- Na single atom + V_S(top) in free-standing 1H-MoS2 monolayer, deposited from above, final relaxed position: r2SCAN+rVV10 (remark: this method missed its lab check) vertical displacement from the sheet midplane, upward positive 2.78 Å
- single Ca atom on unsupported 1H-phase MoS2 monolayer with a Mo vacancy and three of the S atoms bonded to it also missing, cut from the upper face, at the saddle point for penetration through the sheet: r2SCAN+rVV10 vertical displacement from the sheet midplane, upward positive -0.37 Å, Bader charge of Ca 1.39 e, Hirshfeld spin moment of Ca 0.00 μ_B, total spin magnetic moment 0 μ_B, minimum Ca–S distance 2.59 Å, minimum Ca–Mo distance 3.18 Å
- Ru single atom + V_Se(top) in free-standing 1H-WSe2 monolayer, landing site for approach from below: r2SCAN+rVV10 (remark: this method missed its lab check) vertical displacement from the sheet midplane, upward positive -2.75 Å
- one Pd atom on free-standing monolayer 1H-TaS2 with O in place of one S of the upper face, where it lands from below: rev-vdW-DF2 (remark: the same calculation in r2SCAN+rVV10 missed its lab check) vertical displacement from the sheet midplane, upward positive -2.83 Å
- one Na atom on free-standing monolayer 1H-WSe2 with O in place of one Se of the upper face, where it lands from above: r2SCAN+rVV10 (remark: this method missed its lab check) vertical displacement from the sheet midplane, upward positive 3.17 Å
- single Sn atom on free-standing monolayer 1H-MoTe2 with one Te of the top layer substituted by O, at the saddle point for penetration through the sheet: r2SCAN+rVV10 vertical displacement from the sheet midplane, upward positive -1.74 Å, Bader charge of Sn 0.35 e, Hirshfeld spin moment of Sn 0.01 μ_B, total spin magnetic moment 0 μ_B, minimum Sn–Te distance 2.60 Å, minimum Sn–Mo distance 2.82 Å
- one potassium atom on an unsupported GaSe monolayer with one selenium vacancy on the upper side, at the saddle point for penetration through the sheet: r2SCAN+rVV10 vertical displacement from the sheet midplane, upward positive -2.61 Å, Bader charge of K 0.78 e, Hirshfeld spin moment of K 0.03 μ_B, total spin magnetic moment 1 μ_B, minimum K–Se distance 2.85 Å, energy penalty for distorting the sheet 4.54 eV
- one Au atom on a freestanding ML h-BN membrane with a single N-site vacancy (V_N), landing site for approach from below: r2SCAN+rVV10 (remark: this method missed its lab check) vertical displacement from the sheet midplane, upward positive -1.91 Å
- one Ta atom on free-standing monolayer 1H-NbS2 with one S vacancy in the upper face, where it lands from above: rev-vdW-DF2 (remark: the same calculation in r2SCAN+rVV10 missed its lab check) vertical displacement from the sheet midplane, upward positive 2.01 Å
- 1T-TiS2 monolayer, free-standing, with one top-side S point vacancy and one Ag atom, landing site for approach from below: r2SCAN+rVV10 (remark: this method missed its lab check) vertical displacement from the sheet midplane, upward positive -2.93 Å
- Cu single atom + V_Se(top) in free-standing 1H-MoSe2 monolayer, landing site for approach from below: r2SCAN+rVV10 (remark: this method missed its lab check) vertical displacement from the sheet midplane, upward positive -2.76 Å
- one Pt atom on free-standing monolayer 1H-MoS2 with one S vacancy in the top face, under 6% biaxial tensile strain, at the saddle point for penetration through the sheet: r2SCAN+rVV10 vertical displacement from the sheet midplane, upward positive 0.53 Å, Bader charge of Pt -0.20 e, Hirshfeld spin moment of Pt 0.01 μ_B, total spin magnetic moment 0 μ_B, minimum Pt–S distance 2.24 Å, minimum Pt–Mo distance 2.57 Å
- one Pd atom on free-standing monolayer 1H-WSe2 with two neighbouring Se vacancies in the upper face, at the transition state for passing through: r2SCAN+rVV10 vertical displacement from the sheet midplane, upward positive -1.61 Å, Bader charge of Pd -0.17 e, Hirshfeld spin moment of Pd 0.07 μ_B, total spin magnetic moment 0 μ_B, minimum Pd–Se distance 2.33 Å, minimum Pd–W distance 2.52 Å
- single Rh atom on free-standing monolayer 1H-MoS2 with one S of the top layer substituted by O, at the saddle point for penetration through the sheet: r2SCAN+rVV10 vertical displacement from the sheet midplane, upward positive 0.94 Å, Bader charge of Rh 0.09 e, Hirshfeld spin moment of Rh 0.01 μ_B, total spin magnetic moment 1 μ_B, minimum Rh–S distance 2.24 Å, minimum Rh–Mo distance 2.44 Å
- one Au atom on free-standing monolayer 1H-WS2 with a vacancy of one W and three of its S neighbours (cut from the upper face), where it lands from above: r2SCAN+rVV10 (remark: this method missed its lab check) vertical displacement from the sheet midplane, upward positive 1.49 Å
- one Mo atom on free-standing monolayer 1H-MoS2 with one S vacancy in the upper face, at 2% biaxial tension, where it lands from above: r2SCAN+rVV10 (remark: this method missed its lab check) vertical displacement from the sheet midplane, upward positive 1.90 Å
- single Sn atom on suspended h-BN monolayer containing one Stone-Wales (5-7-7-5) defect, deposited from above, final relaxed position: r2SCAN+rVV10 (remark: this method missed its lab check; the atom heals the defect) vertical displacement from the sheet midplane, upward positive 2.08 Å
- one Zn atom on free-standing monolayer 1H-WS2 with two neighbouring S vacancies in the upper face, where it lands from above: r2SCAN+rVV10 (remark: this method missed its lab check) vertical displacement from the sheet midplane, upward positive 1.80 Å
- single Cs atom on freestanding 1H-MoS2 monolayer with two adjacent S vacancies in the top S layer, deposited from above, final relaxed position: r2SCAN+rVV10 (remark: this method missed its lab check) vertical displacement from the sheet midplane, upward positive 3.72 Å
- single Pd atom on suspended h-BN monolayer containing one Stone-Wales (5-7-7-5) defect, at the saddle point for penetration through the sheet: r2SCAN+rVV10 (remark: the atom heals the defect) vertical displacement from the sheet midplane, upward positive -2.14 Å, Bader charge of Pd 0.05 e, Hirshfeld spin moment of Pd 0.00 μ_B, total spin magnetic moment 0 μ_B, minimum Pd–N distance 2.11 Å, minimum Pd–B distance 2.45 Å
- single Cd atom on free-standing monolayer 1H-WSe2 with a single W vacancy, landing site for approach from below: r2SCAN+rVV10 (remark: this method missed its lab check) vertical displacement from the sheet midplane, upward positive 0.00 Å
- single Pd atom on freestanding 1H-MoS2 monolayer with two adjacent S vacancies in the top S layer, deposited from above, final relaxed position: r2SCAN+rVV10 (remark: this method missed its lab check) vertical displacement from the sheet midplane, upward positive 1.91 Å
- one Ni atom on free-standing monolayer 1T-ZrS2 with one S vacancy in the upper face, at the transition state for passing through: r2SCAN+rVV10 vertical displacement from the sheet midplane, upward positive 0.37 Å, Bader charge of Ni -0.41 e, Hirshfeld spin moment of Ni 0.00 μ_B, total spin magnetic moment 0 μ_B, minimum Ni–S distance 2.37 Å, minimum Ni–Zr distance 2.41 Å
- one Ta atom on free-standing monolayer 1H-MoSe2 with O in place of one Se of the upper face, at the transition state for passing through: r2SCAN+rVV10 vertical displacement from the sheet midplane, upward positive -1.63 Å, Bader charge of Ta 1.39 e, Hirshfeld spin moment of Ta 0.15 μ_B, total spin magnetic moment 1 μ_B, minimum Ta–Se distance 2.32 Å, minimum Ta–Mo distance 2.71 Å
- 1T-ZrS2 monolayer, free-standing, with one top-side S point vacancy and one Cu atom, deposited from above, final relaxed position: r2SCAN+rVV10 (remark: this method missed its lab check) vertical displacement from the sheet midplane, upward positive 1.56 Å
- Pt single atom + V_Se(top) in free-standing 1H-MoSe2 monolayer, deposited from above, final relaxed position: r2SCAN+rVV10 (remark: this method missed its lab check) vertical displacement from the sheet midplane, upward positive 1.74 Å
- single Ir atom on freestanding 1H-WSe2 monolayer with two adjacent Se vacancies in the top Se layer, at the saddle point for penetration through the sheet: r2SCAN+rVV10 vertical displacement from the sheet midplane, upward positive -2.23 Å, Bader charge of Ir -0.18 e, Hirshfeld spin moment of Ir 0.51 μ_B, total spin magnetic moment 1 μ_B, minimum Ir–Se distance 2.30 Å, minimum Ir–W distance 2.36 Å
- single Li atom on free-standing monolayer 1H-MoSe2 with one Se of the top layer substituted by O, deposited from above, final relaxed position: r2SCAN+rVV10 (remark: this method missed its lab check) vertical displacement from the sheet midplane, upward positive 2.67 Å
- one W atom on free-standing monolayer 1T-PtSe2 with one Se vacancy in the upper face, at the transition state for passing through: r2SCAN+rVV10 vertical displacement from the sheet midplane, upward positive -1.92 Å, Bader charge of W 1.03 e, Hirshfeld spin moment of W 1.96 μ_B, total spin magnetic moment 4 μ_B, minimum W–Se distance 2.34 Å, minimum W–Pt distance 2.81 Å
- 1T-HfS2 monolayer, free-standing, with one top-side S point vacancy and one Rh atom, deposited from above, final relaxed position: r2SCAN+rVV10 (remark: this method missed its lab check) vertical displacement from the sheet midplane, upward positive 1.52 Å
- 1T-ZrS2 monolayer, free-standing, with one top-side S point vacancy and one Hf atom, at the saddle point for penetration through the sheet: r2SCAN+rVV10 vertical displacement from the sheet midplane, upward positive 0.84 Å, Bader charge of Hf 1.68 e, minimum Hf–S distance 2.42 Å, minimum Hf–Zr distance 3.01 Å, energy penalty for distorting the sheet 3.93 eV
- 1T-SnS2 monolayer, free-standing, with one top-side S point vacancy and one Sb atom, at the saddle point for penetration through the sheet: r2SCAN+rVV10 vertical displacement from the sheet midplane, upward positive 0.92 Å, Bader charge of Sb 0.15 e, Hirshfeld spin moment of Sb 0.14 μ_B, total spin magnetic moment 1 μ_B, minimum Sb–S distance 2.52 Å, minimum Sb–Sn distance 2.79 Å